a-In-Ga-O (cation ratio In:Ga = 1:5), O atom (bonded to 1 In and 2 Ga; 3.25 Å from the defect) at interstitial H (charge +1; as a hydroxyl; nearest metals Ga at 2.4 Å, In at 2.6 Å, Ga at 2.7 Å, Ga at 2.9 Å and Ga at 3.0 Å) by r²SCAN (remark: not checked against measurements; a learned potential made the glass; without the cell's charged background, about 0.2 eV higher per unit of positive charge; with the core hole its sign may differ) => O 1s BE shift (initial state only) vs. mean O BE of the defect-free film 0.33 eV, O 1s binding energy shift in the initial-state approximation, relative to the same atom without the defect 0.34 eV
interstitial In in amorphous Ni<sub>55</sub>W<sub>45</sub>, relaxed from the largest voids, site-averaged by r²SCAN (remark: a learned potential made the glass) => electrons lost by In at its resting site (Bader analysis) 0.25 e, V<sub>B</sub>(In), relaxed site 15.2 Å^3, atomic magnetic moment of In at a local energy minimum 0 μ_B, distance from In to its nearest neighbor at rest 2.52 Å
bare Cu(100), Cl atom (in Cl3Si; bonded to Si, and to Cu of the surface; one of 2 alike) of reacted SiCl4 (split into Cl3Si (on Cu) and Cl (on Cu)), coverage 0.99 per nm² by r2SCAN ΔSCF on r2SCAN+rVV10 geometries (remark: not checked against measurements; other products may be lower) => Cl 2p3/2 binding energy shift relative to Cl bonded to Si in gas-phase SiCl<sub>4</sub> (work function of the adsorbate-free surface added) -2.88 eV, Cl 2p3/2 BE shift, initial-state part (adsorbate-free surface WF added, reference: Cl bonded to Si in gas-phase SiCl<sub>4</sub>) -0.13 eV, Cl 2p3/2 BE shift due to final-state effects, referenced to Cl bound to Si in SiCl<sub>4</sub> vapor (WF of the adsorbate-free surface added to the BE) -2.75 eV
Ru<sub>2</sub>Al<sub>3</sub> (space group #139), molybdenum impurity atoms dissolved, chemical-potential range limited by precipitation of the pure elements or by vacancies forming spontaneously, without other compounds as competing phases by optB86b-vdW on r2SCAN geometries (remark: the same calculation in r2SCAN missed its lab check; this route is in doubt) => equilibrium activation energy Q for diffusion via Ru vacancies in the Ru-rich limit, measured from its lowest-energy site 7.02 eV, equilibrium E<sub>a</sub> for Ru-vacancy-assisted diffusion from the ground-state site, Al-rich 3.51 eV